r²SCAN predicts that Sb-site Mn (Mn_Sb) in SSb3Te4Y8 [R-3m, rhombohedral] (1 in 6) has a density of states within about 0.4 eV of the Fermi level of 0.461 states/eV per atom.
HSE gives Mo-site Zr (Zr_Mo) in A15 Mo3Sn [Pm-3n, cubic] (1 in 24) a density of states within about 0.4 eV of the Fermi level of 0.445 states/eV per atom.
r2SCAN+SOC gives Pt-site Ir (Ir_Pt) in BaMgPt2Zn [I-4m2, tetragonal] (1 in 10) a density of states within about 0.4 eV of the Fermi level of 0.354 states/eV per atom.
HSE12s predicts that neutral Ta on the Pt site (Ta_Pt) (next to 3 S and 3 Se) in Pt2S2Se4Ta [P3m1, trigonal] (36-atom cell) has a density of states within about 0.4 eV of the Fermi level of 0.301 states/eV per atom.
r²SCAN predicts that B-site P (P_B) (3-fold site) in B4Mn2Ta [Immm, orthorhombic] (1 in 20) has a density of states within about 0.4 eV of the Fermi level of 0.286 states/eV per atom, a spin polarisation near the Fermi level of -15.65 %, a net spin moment of the cell of 22.45 μB and a largest spin moment on one atom of 2.473 μB.
r2SCAN+SOC predicts that a neutral Au vacancy defect (Vac_Au) in AgAuZr6 [I4/mmm, tetragonal] (32-atom cell) has a density of states within about 0.4 eV of the Fermi level of 0.836 states/eV per atom.
rev-vdW-DF2 gives Al4Li3Mg [P-4m2, tetragonal] a density of states within about 0.4 eV of the Fermi level of 0.311 states/eV per atom.
WC predicts that HfO8Ti2W [P-4m2, tetragonal] has a density of states within about 0.4 eV of the Fermi level of 0.217 states/eV per atom.
HSE gives Ta substituting for Sc in ScPdSi [P31m] (1 in 9) a density of states within about 0.4 eV of the Fermi level of 0.375 states/eV per atom.
GGA-PBEsol gives C6NbTa4V [P-3m1, trigonal] a density of states within about 0.4 eV of the Fermi level of 0.361 states/eV per atom.
GGA-PBEsol gives a neutral Pd vacancy (site 2 of 7) in Pt5Pd7 [Cm] (36-atom cell) a density of states within about 0.4 eV of the Fermi level of 1.559 states/eV per atom.
vdW-DF-cx gives GeNi2 [P63/mmc, hexagonal] a density of states within about 0.4 eV of the Fermi level of 0.572 states/eV per atom.
r²SCAN predicts that CCoRh2Sc [P4/mmm, tetragonal] has a density of states within about 0.4 eV of the Fermi level of 0.372 states/eV per atom.
r²SCAN gives neutral Y on the Pt site (Y_Pt) (next to 3 Ga, 1 Pd, 3 Pt and 4 Y) in Ga2PdPt3Y2 [P3m1, trigonal] (32-atom cell) a density of states within about 0.4 eV of the Fermi level of 0.465 states/eV per atom.
GGA-PBEsol gives δ-Al3Pd2 [P-3m1, trigonal] a density of states within about 0.4 eV of the Fermi level of 0.238 states/eV per atom.
HSE predicts that Ti-site vanadium (8-fold site) in Ge3OTi5 [P63/mcm, hexagonal] (1 in 20) has a density of states within about 0.4 eV of the Fermi level of 0.376 states/eV per atom.
r²SCAN gives Ge-site Cu (Cu_Ge) (site 1 of 2) in Ge2IrPd3Si2 [Pm, monoclinic] (1 in 8) a density of states within about 0.4 eV of the Fermi level of 0.254 states/eV per atom.
r2SCAN+rVV10 predicts that hcp Ru [P63/mmc] has a density of states within about 0.4 eV of the Fermi level of 0.765 states/eV per atom.
vdW-DF3-opt2 predicts that Hf-site Ti (Ti_Hf) in Cu4HfZn [F-43m, cubic] (1 in 4) has a density of states within about 0.4 eV of the Fermi level of 0.368 states/eV per atom.
r²SCAN predicts that Ge-site Ni (Ni_Ge) in hexagonal GeMn3 (1 in 6) has a density of states within about 0.4 eV of the Fermi level of 0.725 states/eV per atom, a spin polarisation near the Fermi level of -35.84 %, a net spin moment of the cell of 62.66 μB and a largest spin moment on one atom of 3.646 μB.
MGGAC gives C2SnTi6Tl [Fm-3m, cubic] a density of states within about 0.4 eV of the Fermi level of 0.852 states/eV per atom.
HSEsol gives ordered W0.2Mo0.8N [P-6m2, hexagonal] a density of states within about 0.4 eV of the Fermi level of 0.468 states/eV per atom.
GGA-PBEsol predicts that Zr-site In (In_Zr) in rock-salt NZr [Fm-3m, cubic] (1 in 16) has a density of states within about 0.4 eV of the Fermi level of 0.300 states/eV per atom.
HSE predicts that In4MnS8Sn [R3m, rhombohedral] (remark: not the ground state; doubtful: the result may owe much to the strain of another method's geometry) has a density of states within about 0.4 eV of the Fermi level of 0.140 states/eV per atom, a spin polarisation near the Fermi level of -3.59 % and a largest spin moment on one atom of 3.932 μB.